PBEsol+DMFT predicts that fluorite-type nickel disilicide (+0.75% biaxial strain in the (110) plane) has a largest screened d-shell local moment in the paramagnetic phase of 0.040 Bohr magnetons, a largest instantaneous d-electron local moment of 0.975 Bohr magnetons and a quasiparticle mass renormalisation of 1.063.

HSE06 predicts that Lu2RuP (space group Amm2) (on the lattice of La2RuP) has a DOS within ~0.2 eV of E_F of 0.509 states/eV per atom and a mean Fermi velocity ⟨v_F⟩ of 3.808 10⁵ m/s.

PBEsol predicts that Mg4STe3 (space group Cm) (-2% biaxial strain in the (001) plane) has a volume per atom of 30 Å3/atom.

HISS predicts that La3Y3Bi3Te2Se (space group Cm) (at 1 GPa) has a volume per atom of 31 Å3/atom.